{"compound": "HfGe2", "space_group": "P3212", "system": "Ta substituting for Hf, 1 in 9", "method": "r2SCAN+SOC", "remark": "doubtful: it includes the strain energy of another functional's geometry", "substitutional energy [eV]": 0.56}
{"compound": "Sc₃PdAl₃Si₂", "space_group": "P31m", "system": "arsenic atom occupying a silicon lattice site (AsSi), 1 in 6", "method": "hybrid DFT (HSE06)", "substitutional energy [eV]": -0.30}
{"compound": "Zr₅CSb₃", "space_group": "P6₃/mcm", "system": "sodium atom occupying a zirconium lattice site (NaZr) (17-fold site), 1 in 20", "method": "DFT (r2SCAN)", "substitutional energy [eV]": 1.68}
{"compound": "Ti₂NbB₄", "space_group": "Immm", "system": "zirconium atom occupying a niobium lattice site (ZrNb), 1 in 5", "method": "optB88-vdW", "remark": "doubtful: it includes the strain energy of another functional's geometry", "substitutional energy [eV]": -0.12}
{"compound": "CaPtAs", "space_group": "Pmc2₁", "system": "hafnium atom occupying a calcium lattice site (HfCa) (next to 4 As and 6 Pt), 1 in 8", "method": "MS1", "remark": "doubtful: it includes the strain energy of another functional's geometry", "substitutional energy [eV]": 0.91}
{"compound": "Cd4ZnSe2Te3", "space_group": "C2", "system": "I substituting for Te (site 3 of 3), 1 in 9", "method": "DFT (r2SCAN)", "substitutional energy [eV]": 0.99}
{"compound": "β-Al2TiO5", "space_group": "Cmcm", "system": "Se substituting for Al, 1 in 12", "method": "BEEF-vdW", "remark": "doubtful: it includes the strain energy of another functional's geometry", "substitutional energy [eV]": 8.93}
{"compound": "chalcopyrite cadmium germanium diarsenide", "system": "aluminum atom occupying a germanium lattice site (AlGe), 1 in 10", "method": "DFT-PBEsol", "substitutional energy [eV]": -0.32}